According to RPBE, Sb_6 on clean TiC(100) (before reaction with the surface) (remark: the same calculation in r2SCAN+rVV10 missed its lab check; a larger cell may hold a lower, longer shape) has an E(heaped or upright) − E(flat-lying) of 0.80 eV.

According to PBEsol on r²SCAN geometries, the point defect Li_i in V2N (space group P-31m, trigonal) (remark: not checked against measurements) has a solution energy of Li relative to bulk Li of 3.77 eV.

At the PBEsol on HSE06 geometries level, an O vacancy with added H (charge +1; 1.2 Å into the amorphous HfO2 from the interface; nearest its centre are H at 0.0 Å, Hf at 2.0 Å and Hf at 2.2 Å) in a stack of non-crystalline HfO2 layer over a non-crystalline SiO2 underlayer (remark: atoms' shifts narrowly missed their lab check; one small model of the interface) shows an initial-state Hf 4f BE with the defect minus that without it, for one atom 2.0 Å from the defect center of 0.39 eV, an initial-state ΔBE(Hf 4f) due to the defect (single atom, lower ΔBE of 2 site types 2.2 Å from defect center) of 0.23 eV, a defect-induced Hf 4f core-level binding energy shift (initial-state approximation, single atom at 2.2 Å from the defect centre, higher-valued of 2 groups there) of 0.43 eV, an initial-state O 1s BE with the defect minus that without it, for one atom 2.3 Å from the defect center of 0.36 eV, an initial-state O 1s BE with the defect minus that without it, for one atom 2.5 Å from the defect center of 0.31 eV and an initial-state ΔBE(O 1s) due to the defect (single atom, lower ΔBE of 2 site types 2.6 Å from defect center) of 0.28 eV.

According to RPBE//r²SCAN+rVV10, the reaction AlMe2(OiPr) → AlMe(OiPr)* + Me* (dissociative adsorption) on bare TiN(100) (1.16 nm² cell) (remark: r2SCAN+rVV10 missed its lab check on barriers; its electronic state is in doubt) has an activation barrier relative to the adsorbed state of 1.80 eV, an apparent barrier referenced to separated reactants of 1.07 eV and a reverse reaction barrier of 0.00 eV.

At the r²SCAN ΔSCF on r²SCAN+rVV10 geometries level, a surface Al atom (bonded to 3 O, and to C and Zn of the adsorbate; level with the adsorbate-free surface's top heavy atom) beside intact adsorbed ZnEt2 on clean amorphous Al2O3 (coverage 0.90 × 10¹⁴ cm⁻²) (remark: its lab check passed, but had no case like this; one small patch, and a learned potential made the glass; at best metastable, as a reacted form is lower; a bond of the surface opens) shows an Al 2p3/2 chemical shift referenced to the substrate's own Al 2p3/2 line of -1.25 eV, an initial-state contribution to the Al 2p3/2 core-level shift relative to the substrate peak of -1.36 eV and a final-state relaxation term in BE(Al 2p3/2) − BE(substrate Al 2p3/2) of 0.11 eV.

According to r²SCAN-D4/SMD//B3LYP-D4, the aqueous cleavage of the Si-Si bond of SiH2-Si on an edge of a ten-atom silicon cage capped with H, as on a (100) face (a cluster model of silicon), by OH⁻ with N(CH3)4⁺ (1 M pre-complexed etchant, +3 explicit H2O, associative route) (remark: this method missed its lab check; no saddle was found, so a constrained structure stands in for it) has a ΔG‡ of TS2 (Si–Si scission, 25 °C) measured from the separated reactants of 45.1 kJ mol⁻¹.

According to harmonic transition-state theory on optB88-vdW//rev-vdW-DF2, the splitting of adsorbed Rh(acac)(CO)2 into Rh(CH3C(O)CHC(CH2)O)(CO)2* and H* on Rh(211) with a preadsorbed Al density of 5.6 per nm² (1.78 nm² cell, acac: acetylacetonate) (remark: the same calculation in rev-vdW-DF2 missed its lab check on clean surfaces' barriers; it may split as it lands; may be too fast, as any rise to the separated fragments isn't counted) has a log10(kf/s⁻¹) at 200 °C of 1.1, a log10(kf/s⁻¹) at 300 °C of 3.1 and a log10(kf/s⁻¹) at 400 °C of 4.5.

At the rev-vdW-DF2 level, the reaction Ir(acac)2* + O* → Ir(acac)* + CH3C(O)2CHC(CH3)O* on Ir(100) (acac: acetylacetonate) (remark: the saddle is only one stage's, and another may be higher; the barrier may be too low, as DFT didn't follow the whole path; the barrier may be far too high, as the path may not begin at the reactant's lowest pose; DFT didn't follow the whole path; the saddle is mainly another motion than the bond's breaking) shows a stretched Ir-O bond length in the TS geometry (bond breaking) of 3.15 Å, a length of the forming C-O bond in the transition state of 1.37 Å, a magnitude of the imaginary frequency at the transition state in the rigid-slab approximation of 44 cm-1, a transition-state net Bader charge of the adsorbate of -1.38 e and a change in forward activation energy on including zero-point energy of 0.05 eV.

According to LDA, wurtzite ZnO with Mn on 8.33% of the cation sites (stress-free, one quasi-random Zn44Mn4O48 cell, uniform polarization reversal through the layered hexagonal structure) (remark: not checked against measurements; a structure has almost no gap, so the k-mesh may be too coarse) has a ΔEsw (switching barrier) of 115.3 meV per formula unit and an energy difference between the reversed and initial states at fixed dopant positions of 0.0 meV per formula unit.

At the rev-vdW-DF2 level, the band of the antisymmetric Hf-O stretch of O bonded to three Hf and Ru (mixed with the Hf-O stretch of O bonded to two Hf and Ru; the lower in wavenumber of 2 such; 2 modes per cell) at the reacting site after the step O-H* + RuCp2 → O-Ru(C5H5)* + CpH on hydroxylated monoclinic HfO2(-111), with 2.3 terminal OH and 2.3 bridging OH per nm² (1.3 nm² cell) (remark: the product may have lower forms) shows an average interatomic distance in the bonds that stretch of 2.199 Å.

According to r²SCAN, the point defect Cd_In in bixbyite In2O3 (In site in a shell of 6 O, mean radius 2.19 Å, charge states +1 and 0 with net moments of 2 μB and 1 μB respectively) (remark: the same atoms are lower as another defect; the host also self-traps holes; such energies were too low in their lab check) has a vertical photoionisation energy for hole release from charge state +1 of 0.39 eV.

According to rev-vdW-DF2, SiH2Cl2* dissociation to SiHCl2* + H* over Si-precovered, Si-terminated Mo3Si(110) (8.9 adatoms/nm²) (A = 1.35 nm²) (remark: this method missed its lab check on clean surfaces' barriers) has an activation energy from the adsorbed reactant of 0.28 eV, a transition-state energy relative to the separately adsorbed products of 1.12 eV and an ETS − E(gas-phase reactant) of -0.16 eV.

At the LAK on r²SCAN geometries level, an O atom (bonded to 3 In; 2.68 Å from the defect) at an O vacancy holding one H (charge +1; as H on metal; the missing O was bonded to 3 In and 1 Ga; nearest metals Ga at 1.7 Å, In at 2.4 Å, In at 2.4 Å, In at 2.8 Å and Zn at 3.5 Å) in amorphous mixed oxide of indium, gallium and zinc in the atomic proportions 5:1:6 (remark: such values missed their lab check; a learned potential made the glass) shows a C_Q(¹⁷O) of 4.67 MHz.

According to rev-vdW-DF2, ScCp2Cl adsorbed on Al/Sc-terminated Al3Sc(111) precovered with 2.5 (Cp) per nm² (2.03 nm² cell) (remark: an adsorbed state may be short-lived) has a smallest bond length between Cl of the adsorbate and Sc of the surface of 2.72 Å, a r_max(Sc–C), adsorbate-internal bonds of 2.48 Å, a C–C bond distance in the adsorbate of 1.42 Å and a d_Sc–Cl of the adsorbed species of 2.44 Å.

According to r²SCAN, a V_Sb-Zn_Ga pair in zincblende GaSb (lowest-energy configuration for each charge state) (remark: not checked against measurements) has a charge-state +2 relaxation volume, Fermi level pinned to the valence band edge of 26.0 Å³, a relaxation volume of the defect with charge +2, electron chemical potential at the CBM of 71.3 Å³, a strain derivative of the defect formation energy, dE_f/dε, for biaxial tension in the (001) plane, q = +2, EF at the VBM of -100 meV/%, a rate of change of the formation energy with uniaxial-stress tensile strain along [110], q = +2, Fermi energy at the valence band edge, lowest value over orientations of -56 meV/% and a max. dE_f/dε over orientations (uniaxial stress ∥ [110], tensile ε > 0, q = +2, EF = E_VBM) of -41 meV/%.

According to r²SCAN+rVV10 on r²SCAN geometries, cleavage fracture on a (001) plane decorated with Co_Mo substitutional defects in MoSi2 (space group I4/mmm, tetragonal) (C11b-type structure, Co coverage 2.44 nm⁻² (1 per 4 in-plane primitive cells), neutral supercell, cut across a 1.33 Å interplanar gap, both faces Si-terminated) (remark: not checked against measurements) has a change in relaxed cleavage energy per cobalt atom (energy of segregation from the crystal to the cleaved surface, negative means embrittlement) of -1.72 eV, a relative change in relaxed work of separation with respect to the pure crystal of -12.3 % and a relaxed W_sep (total for the two surfaces) of 4.80 J/m².

According to r²SCAN, an O atom (bonded to 2 In and 1 Ga; 2.87 Å from the defect) at an O vacancy holding one H (charge +1; as H on metal; the missing O was bonded to 1 In and 2 Ga; nearest metals Ga at 1.6 Å, Ga at 2.0 Å, In at 2.5 Å, Ga at 3.3 Å and Ga at 3.6 Å) in In-Ga-O in the amorphous phase (In:Ga at. ratio 1:5) (remark: such values missed their lab check; a learned potential made the glass) has a C_Q(¹⁷O) of 4.68 MHz and a quadrupolar asymmetry parameter ηQ of 0.76.

At the rev-vdW-DF2 level, the elementary step SiH2F2* → SiHF2* + H* on the Si-terminated (210) surface of HfSi (cell with b < c < a) (remark: not checked against measurements) shows a ΔE of reaction with adsorbates at infinite separation of 0.29 eV.

According to HSE06, a H_i-Ca_Al pair in wurtzite AlN (space group P63mc, hexagonal) (charge -1, spin 1/2, about Cs symmetry, nucleus: Al with 4 N at 1.88 to 1.90 Å, 4.02 Å from the atom with the most spin) (remark: this charge is never the stable one; the isotropic part lacks core polarization) has a smallest-magnitude principal value of the ²⁷Al hyperfine tensor of 21.6 MHz, an intermediate-magnitude principal value of the ²⁷Al hyperfine tensor of 21.6 MHz and a ²⁷Al principal hyperfine constant Aii (largest in magnitude) of 28.2 MHz.

At the r²SCAN level, an O atom (bonded to 2 In and 2 Zn; 2.84 Å from the defect) at interstitial H (charge +1; as a hydroxyl; nearest metals Zn at 2.4 Å, In at 2.5 Å, In at 2.6 Å, In at 2.7 Å and Zn at 2.8 Å) in In-Zn-O in the amorphous phase (In:Zn at. ratio 2:1) (remark: not checked against measurements; a learned potential made the glass; without the cell's charged background, about 0.2 eV higher per unit of positive charge; with the core hole its sign may differ) shows an initial-state O 1s binding energy relative to the average for oxygen in the defect-free film of 0.17 eV and an initial-state contribution to the O 1s binding energy shift, referenced to the same atom with no defect present of 0.10 eV.

According to r²SCAN ΔSCF on r²SCAN+rVV10 geometries, an F atom (in F5W; bonded to W; F-W 1.90 Å; one of 4 alike) of the adsorbed product of the step WF6 → WF5* + F* on pristine InAs (110) facet (coverage 0.64 × 10¹⁴ cm⁻²) (remark: not checked against measurements; the product may have lower forms) has a F 1s binding-energy shift excluding final-state relaxation, relative to F bound to W in gaseous WF6 of -0.91 eV.

According to optB88-vdW//rev-vdW-DF2, the reaction AlH3(N(CH3)3)* → AlH2(N(CH3)3)* + H* on Al-terminated Al3Ta(110) precovered with 7.2 Br per nm² (1.4 nm² cell) (remark: the same calculation in rev-vdW-DF2 missed its lab check on clean surfaces' barriers; the layer has a lower arrangement that the search missed; the surface itself rearranges; may include a further rebuilding of the surface; it binds differently on the clean surface; the clean surface's value is doubtful) has a transition-state destabilisation relative to the clean surface, both energies referenced to the gas (positive = less stable) of 1.15 eV.

According to RPBE//rev-vdW-DF2, bond scission in (CH3)2NNH2* to give N(CH3)2* and NH2* on Ru(0001) with a pre-existing CH3 adlayer of density 5.9 nm⁻² (A = 1.02 nm²) (remark: the reactant is unbound in this method, so this means little) has an activation energy from the adsorbed reactant of 0.95 eV.

At the PBEsol ΔSCF on r²SCAN+rVV10 geometries level, an N atom (bonded to C and Mo, and to Mo of the surface; one of 2 alike) of intact adsorbed Mo(NtBu)2(NMe2)2 on pristine molybdenum (110) substrate (coverage 0.65 × 10¹⁴ cm⁻²) (remark: its lab check passed, but had no case like this; at best metastable, as a reacted form is lower) shows a N 1s binding energy (referenced to the Fermi level, calibrated to one measured line) of 397.05 eV.